Simulation summary

* hcp Ir (space group P63/mmc), neutral O interstitial, 36-atom cell: DFT-PBE largest displacement of a host atom 0.394 Å
* GeSi4 (space group C2), neutral Si interstitial, 30-atom cell: DFT-PBEsol largest displacement of a host atom 0.153 Å
* WZ gallium monoarsenide, neutral interstitial Li atom, supercell size: 36 atoms: DFT (LDA) largest displacement of a host atom 0.105 Å
* SnPtS3Se (space group P3m1), neutral H interstitial, under -0.8% of biaxial strain in the (0001) plane (on the ordered crystal's own axes), 24-atom cell: PBE+D3(BJ) largest displacement of a host atom 0.142 Å